Calculated properties

ωB97M-V//r²SCAN+rVV10 gives the reaction [C4H9O3P]H* + HfCp(NMe2)3 → [C4H9O3P]Hf(C5H5)(NMe2)2* + HNMe2 (HfCp(NMe2)3 = (cyclopentadienyl)tris(dimethylamido)hafnium) at a full inhibitor layer of butylphosphonic acid (bound by BuPO3H2 + OH* → PC4H10O3* + H2O; 3.4 per nm²) on OH-terminated amorphous SiO₂ (4.1 OH nm⁻²) (1.45 nm² surface unit cell) (remark: not checked against measurements; one patch of a glass that a learned potential made; the slab has a lower form; the top may be a constrained point on the way into the layer) a transition-state energy (relative to the separated reactants) of -0.67 eV.

r²SCAN+rVV10 predicts that the reaction Ru(dmbd)(CO)3 → Ru(dmbd)(CO)3* (between the inhibitors; Ru(dmbd)(CO)3 = tricarbonyl(2,3-dimethylbutadiene)ruthenium) at a full inhibitor layer of acetylacetone (enol) (bound by Hacac → C5H7O2* + ½ H2; 2.5 per nm²), less one molecule per cell, on clean (0001) surface of ruthenium (1.57 nm² surface unit cell) (remark: not checked against measurements; the top may be a constrained point on the way into the layer) has a transition-state energy (relative to the separated reactants) of -0.52 eV and an activation barrier (from the adsorbed state) of 0.52 eV.

HSE06-D3(BJ)//r²SCAN+rVV10 predicts that the reaction N-H* + Ti(NMe2)4 → N-Ti(NMe2)3* + HNMe2 (Ti(NMe2)4 = tetrakis(dimethylamido)titanium) at a full inhibitor layer of acetylacetone (enol) (bound by Hacac + NH2* → C5H7O2* + NH3; 3.4 per nm²), less one molecule per cell, on a-Si₃N₄ with an areal density of 4.3 per nm² for NH₂ and 4.3 per nm² for NH (1.16 nm² surface unit cell) (remark: not checked against measurements; a higher saddle may lie on the way; from a constrained structure, not a true saddle; its edge-sharing tetrahedra may be unusually reactive; one patch of a glass that a learned potential made; the slab has a lower form) has a transition-state energy (relative to the separated reactants) of 2.25 eV, an activation barrier (from the adsorbed state) of 2.73 eV and a shift of the transition-state energy by the inhibitor (inhibited less uninhibited surface, each at its best site) of 2.73 eV.

rev-vdW-DF2//r²SCAN+rVV10 predicts that the reaction Hf(MeCp)2Me(OMe) → C14H19HfO* + H* (by C-H scission; Hf(MeCp)2Me(OMe) = methoxo(methyl)bis(methylcyclopentadienyl)hafnium) at a full inhibitor layer of aniline (bound by aniline → C6H6N* + ½ H2; 2.0 per nm²) on clean (110) surface of tungsten (1.48 nm² surface unit cell) (remark: not checked against measurements) has a transition-state energy (relative to the separated reactants) of -0.11 eV, an activation barrier (from the adsorbed state) of 0.82 eV, a shift of the transition-state energy by the inhibitor (inhibited less uninhibited surface, each at its best site) of 2.28 eV and a reaction energy (from the separated reactants to the adsorbed products) of -0.82 eV.